compound & space group & theory & calculated electronic band gap [eV] \\
\hline
Sc2Mg3Ag2Au & P-4m2 & r²SCAN & 0.00 \\
CaPdNpSe$_3$ & No. 11 & r²SCAN & 0.00 \\